## a-InZnO (In:Zn = 1:5), O atom (bonded to 2 In and 2 Zn; 3.08 Å from the defect) at an O vacancy (charge 0; the missing O was bonded to 4 Zn; nearest metals Zn at 1.5 Å, Zn at 1.8 Å, Zn at 2.0 Å, Zn at 2.4 Å and Zn at 3.2 Å)
HSE06 on r2SCAN geometries results
remark: such values missed their lab check; a learned potential made the glass; the sign means little, as η is near 1
¹⁷O quadrupole coupling constant (C_Q): -2.89 MHz

## amorphous In-Ga-Zn oxide (In:Ga:Zn = 2:1:1), O atom (bonded to 3 In and 1 Ga; 3.89 Å from the defect) at interstitial H (charge +1; as a hydroxyl; nearest metals In at 2.6 Å, Ga at 2.6 Å, In at 2.6 Å, Ga at 2.6 Å and In at 2.9 Å)
r²SCAN results
remark: such values missed their lab check; a learned potential made the glass; includes a lasting rearrangement of the glass; the sign means little, as η is near 1
¹⁷O quadrupole coupling constant (C_Q): -1.28 MHz
quadrupole asymmetry parameter η: 0.98

## non-crystalline InGaZnO4 formed by cooling at 3 kelvin per picosecond, O atom (bonded to 2 Ga and 2 Zn at 1.93 to 2.16 Å), quenched structure 2, no defects
r2SCAN with semicore states results
remark: such values missed their lab check; a learned potential made the glass
¹⁷O quadrupole coupling constant (C_Q): 3.38 MHz

## amorphous form of Ga2O3, O atom (bonded to 3 Ga at 1.85 to 1.88 Å), quenched structure 2, no defects
r2SCAN with semicore states results
remark: such values missed their lab check; a learned potential made the glass
¹⁷O quadrupole coupling constant (C_Q): 5.59 MHz